When a free-standing (001) film of 6 cation layers cut from antipolar orthorhombic (Pbca) Hf0.5Zr0.5O2 (indexed on a 10.0 × 5.2 × 5.1 Å cell, Hf and Zr in alternate planes, bare, doped with 1 Ti for Hf per 53 Å² cell, dopants in the second cation layer) is calculated with r2SCAN+rVV10 (remark: not checked against measurements; includes a lasting rearrangement of the host), the mean effective coordination number of Ti is 5.6, the mean bond length of Ti is 1.965 Å, the mean Bader charge of Ti is 2.31 e and the mean change in the bond vectors far from the dopants is 0.02 Å.